DFT results

formula; system; method; remark; binding energy (positive if bound) relative to 4 separate atoms of interstitial H 6.6 Å into the Si0.75Ge0.25 (Fermi level at the VBM of Si0.75Ge0.25) [eV]
Si vacancy with added 4 H near the interface of HfO2/SiO2 on Si0.75Ge0.25(001) strained to Si; 3.1 Å into Si0.75Ge0.25 from interface 1 (top (001) face of Si0.75Ge0.25, in contact with SiO2); r2SCAN meta-GGA; "one site in one model; not checked against measurements"; 8.09